O-site F dopant in amorphous InGaZnO (In/Ga/Zn = 5/1/6); HSE06 (remark: a learned potential made the glass; not checked against measurements; some of the neutral vacancies are shallow in r2SCAN, and may ionise in a larger cell); standard deviation over sites of the Fermi level, counted upwards from the conduction band minimum, at which the ion takes two electrons and parts into a neutral O vacancy and a distant ion (charge +1) 0.28 eV